With HISS, we obtain for interstitial hydrogen close to the interface of a HfO2/SiO2 bilayer on (001)-oriented Si0.75Ge0.25 biaxially strained to the Si lattice constant (6.6 Å into the Si0.75Ge0.25 from interface 4, the lower (001) face of Si0.75Ge0.25 against SiO2, bonded to 2 Si at charge +1, bonded to 1 Si at charge -1, Fermi level at the VBM of Si0.75Ge0.25, against H2 molecules) (remark: one site in one model; not checked against measurements) an E^f (q = +1) of 0.92 eV, an E^f (q = 0) of 1.79 eV and an E^f (q = -1) of 2.43 eV.
Calculations on the reaction Zr-O + H2O → Zr-OH + H-O of one molecule with one Zr-O bond in amorphous-phase ZrO2 (one bond selected for low E_TS, r = 2.01 Å, CN(attacked Zr) = 7 O, CN(leaving O) = 2 Zr, θ(Zr–O–Zr) = 150°) with PBE0-D3(BJ) on r²SCAN+rVV10 geometries (remark: a learned potential made the glass; the molecule falls apart with next to no barrier; the attacked bond doesn't fully break) yield a calculated E_g (supercell, Γ, product state) of 5.77 eV.
With r²SCAN+rVV10//rev-vdW-DF2, we obtain for CH3OH* → CH3O* + H* on Mo(110) precovered with 6.2 Br/nm² (slab cell with a surface area of 1.12 nm²) (remark: the same calculation in rev-vdW-DF2 missed its lab check on clean surfaces' barriers; any barrier to entering the layer is left out) an E_a,app (from the gas-phase reactant) of -0.47 eV.
With PBEsol + Boltzmann transport with a constant mean free path, we obtain for ullmannite-type NiSbSe (structure optimized with r2SCAN) (remark: the same calculation in r2SCAN missed its lab check; the mean Hall coefficient's sign depends on the scattering that is assumed) an ordinary low-field Hall coefficient R_H at 295 K (negative for electrons) of 3.15 ×10⁻¹⁰ m³/C.
Calculations on the aqueous oxidation of the Ge-H bond of GeH(GeH3)2-H (a cluster model of germanium) by HO2⁻ (6 further explicit waters, etchant at 1 mol/L, one-step oxidation) with ωB97M-V/C-PCM//B3LYP-D4 (remark: this method missed its lab check) yield a ΔG of the reactant complex vs. separated reactants (25 °C) of 35.5 kJ mol⁻¹ and a ΔG_PC relative to isolated reactants (T = 25 °C) of -330.7 kJ mol⁻¹.
With r²SCAN+rVV10, we obtain for a C atom (in C7H9O2Si; bonded to H and 2 C; one of 5 alike) of the adsorbed product of the step O-SiPh(OMe)2* + H2O → O-SiPh(OH)(OMe)* + MeOH (earlier: SiPh(OMe)3 binds at O-H and loses OMe as MeOH) on α-cristobalite SiO2(101) with 4.9 single silanols per nm² (coverage 0.61 per nm²) (remark: the product may have lower forms) an interatomic distance between bonded C and H atoms of 1.08 Å, a r(C-C) of 1.39 Å and a height relative to the topmost heavy atom of the surface before adsorption of 3.9 Å.
Calculations on a two-atom system of uncharged Ti and Bi in free space (lowest-lying state found, classical elastic scattering, repulsive part of the interaction, vs. relative kinetic energy) with scalar-relativistic r²SCAN (remark: not checked against measurements) yield a momentum transfer cross-section σ_mt at a collision energy of 100 eV of 5.07 Å², a momentum transfer cross-section σ_mt at a collision energy of 300 eV of 3.10 Å², a momentum transfer cross-section σ_mt at a collision energy of 1000 eV of 1.65 Å² and a momentum transfer cross-section σ_mt at a collision energy of 3000 eV of 0.877 Å².
With PBE0-D3(BJ)//ωB97X-D3(BJ), we obtain for the dissociative attachment process e + FeF(CO)2 → F + Fe(CO)2⁻ in the gas phase (remark: not checked against measurements; a ground state's spin is unsure) a thermochemical threshold at 0 K of 3.98 eV.
With r²SCAN + T-matrix and Boltzmann transport, we obtain for a Ge-on-Ga substitution (GeGa) in gallium antimonide (q = +1, without phonon-carrier scattering) (remark: this method missed its lab check on dopants that give free carriers; the defect's scattering is probably a little low; the change in the bonds probably reaches beyond the atoms calculated) a lattice contribution to the thermal conductivity at 300 K with 1 × 10¹⁷ defects per cm³ of 36.3 W/m-K, a phonon heat conductivity for 1 × 10¹⁸ defects per cubic centimetre at 300 K of 36.2 W/m-K, a lattice heat conductivity for 1 × 10¹⁹ defects per cubic centimeter at 300 K of 36.0 W/m-K, a κ_L at 300 K with 1 × 10²⁰ defects/cm³ of 34.3 W/m-K and a lattice thermal conductivity at 300 K for a defect concentration of 1 × 10²¹ cm⁻³ of 26.3 W/m-K.
Calculations on hydroxylated rutile SnO2(110), with 4.7 terminal OH and 4.7 bridging OH per nm², after adsorbing 1.6 HCl per nm² (1.29 nm² slab cell) with rev-vdW-DF2//r²SCAN+rVV10 (remark: sensitive to the slab's thickness) yield a change in vacuum level on surface modification, aligned to the potential in the slab interior of 0.12 eV.
Calculations on a Zn atom (bonded to 4 O at 1.91 to 2.00 Å) (the higher in coupling of 2 such) in a-InGaZnO (In:Ga:Zn = 4:2:3) (non-defective cell, melt-quench realization 3) with r²SCAN (remark: such values missed their lab check; a learned potential made the glass) yield a ⁶⁷Zn NQCC (C_Q) of 18.1 MHz and a quadrupolar asymmetry of 0.06.
Calculations on polar orthorhombic (Pca21) HfO2 with Ta on 12.5% of the cation sites and compensating vacancies on 3.12% of the cation sites (stress-free, one quasi-random Hf27Ta4O64 cell, single domain, axis 1 the long one and 3 along the polarization as counted from fluorite) with GGA-PBEsol (remark: not checked against measurements) yield a C11 of 364 GPa, a C22 of 363 GPa, a C33 of 358 GPa, a C23 of 115 GPa, a C13 of 106 GPa and a C12 of 136 GPa.
With r²SCAN+rVV10, we obtain for a short-circuited Pt(111)/ZrO2(001)/Pt(111) capacitor with a polar Pca2_1 film (single-domain slab with 8 cation planes, fcc platinum strained to fit it, atomically abrupt interfaces, polarization measured from the cubic fluorite structure) (remark: not checked against measurements; the electrode is strained by up to 5.3%; an electrode reconstructed) an electric field in the film perpendicular to the interfaces (positive in the polarisation direction) of 0.5 MV/cm.
Calculations on an O atom (of a hydroxyl; neighbours In at 2.19 Å (which has 6 O), In at 2.29 Å (6 O), In at 2.33 Å (6 O); H at 0.992 Å; 0.99 Å from the defect) at interstitial H (charge +1; as a hydroxyl; nearest metals In at 2.7 Å, In at 2.8 Å, In at 2.8 Å, In at 3.0 Å and In at 3.0 Å) in a-In-Ga-O (cation ratio In:Ga = 3:1) (convolved with a 1 eV broadening function, energies calibrated on the observed peak of ZnO) with LAK with a full core hole on r²SCAN geometries (remark: such values missed their lab check; a learned potential made the glass; includes a lasting rearrangement of the glass) yield an O K-edge absorption onset at a cross section of 0.25 Mb of 532.85 eV, an O K-edge XAS centroid (528–548 eV) of 539.29 eV, an E_peak (O K-edge XAS, peak 1 of 2) of 534.7 eV and an O K-edge absorption peak energy (2nd of 2 peaks) of 538.0 eV.
With HISS, we obtain for an O₂Si-back-bonded Si dangling bond near the SiO2/Si(111) interface (at a depth of 1.4 Å in amorphous SiO2 from interface 1) (remark: one site in one model; one charge is only metastable; the same calculation in HSE06 missed its lab check) an E(0/-1) − E_V, with E_V of Si of 2.03 eV.
With r²SCAN-D4/SMD//B3LYP-D4 with no outer waters, we obtain for the aqueous conversion of [Co(C6H5O3)(H2O)4]⁺ (octahedral, quartet, ligand bound by 1 carbonyl O and 1 phenolic O) to [Co(C6H5O3)(H2O)3]⁺ (trigonal bipyramidal, quartet, ligand bound by 1 carbonyl O and 1 phenolic O) (balanced by liquid water; ligand, in any protonation state: maltolate) (remark: not checked against measurements) a ΔG°(25 °C) of 12.0 kJ mol⁻¹.
Calculations on the gas-phase reaction Si(CH3)2(N(CH3)2)2 + HOSiH2OSiH2OH → Si(CH3)2(N(CH3)2)(OSiH2OSiH2OH) + HN(CH3)2 (path: proton relay through the neighboring OH; second reactant: a molecular model of a pair of neighbouring silanols; surface modeled: silica) with PBE0-D3(BJ)//ωB97X-D3(BJ) (remark: not checked against measurements; the direct proton transfer may be lower; a far lower saddle may exist) yield a ΔH‡(298 K) relative to separated reactants on the singlet surface of 55.5 kJ mol⁻¹.
With optB88-vdW//rev-vdW-DF2, we obtain for the reaction Me-amd* → CH3CNCH3* + CH3N* on Al-terminated θ-CuAl2(001) (Me-amd: N,N'-dimethylacetamidinate) (remark: the same calculation in rev-vdW-DF2 missed its lab check) an activation barrier relative to the adsorbed reactant of 0.36 eV.
Calculations on the N interstitial (N_i) in corundum (aluminum oxide) (ground-state structure at each charge state q) with r²SCAN (remark: not checked against measurements) yield a V_rel (q = 0) of 10.8 Å3.
Calculations on H interstitial defect in a low-density amorphous InGaZnO4 network (5.53 g cm⁻³) (S1 (168-atom structural model)) with HISS + transition-state theory with r²SCAN prefactors (remark: a learned potential made the glass; the activation energy is too high, to judge by measurements; the highest saddle's energy is only estimated) yield a log D (base 10, D in cm²/s) at 100 °C with E_F pinned at the CBM and trapping in the -1 charge state of -16.8, a log D (base 10, D in cm²/s) at 200 °C with E_F pinned at the CBM and trapping in the -1 charge state of -13.4, a log D (base 10, D in cm²/s) at 300 °C with E_F pinned at the CBM and trapping in the -1 charge state of -11.3 and a log D (base 10, D in cm²/s) at 400 °C with E_F pinned at the CBM and trapping in the -1 charge state of -9.8.
With one-shot HSE06 on r²SCAN+rVV10 orbitals and geometries, we obtain for free-standing GeO2 in the rutile structure (P42/mnm, (100) slab, thickness = 8 cation layers) (clean slab) (remark: not checked against measurements) a γ_surf (mean of both faces) of 1.04 J/m² and an energy difference ΔE relative to the bulk tetragonal rutile (P42/mnm) phase of 205.8 meV per cation.
With PBE0-D3(BJ)//ωB97X-D3(BJ), we obtain for the gas-phase dissociative ionization e⁻ + SiH2(SiMe3) → SiH2 + SiMe3⁺ + 2 e⁻ (remark: not checked against measurements) a thermochemical threshold at 0 K of 8.95 eV.
Calculations on the gas-phase dissociation AsOF2 → AsF2 + O with CCSD(T)//ωB97X-D3(BJ) (remark: not checked against measurements) yield a bond strength (BDE, 0 K) of 3.40 eV.
Calculations on Ba-doped monoclinic HfO2 (P21/c) with Ba on 6.25% of cation sites and charge-compensating vacancies on 3.12% of O sites (relaxed lattice parameters and positions (zero stress), one Hf30Ba2O62 SQS, no configurational averaging) with HSE06 on r²SCAN+rVV10 geometries (remark: not checked against measurements) yield a ΔE_HOMO relative to the polar Pca2_1 phase, aligned at the anions of -0.06 eV and a CBO with respect to the polar Pca21 phase, aligned at the anions of -0.33 eV.